Computed values

Calculations on the (001) surface of Pt4Sn (space group Imma) (14.7 Å film) with r2SCAN yield a mean distance to the nearest neighbour of 2.721 Å, a distance between the film's outermost nuclei of 13.09 Å and a shortest distance between two atoms of 2.674 Å.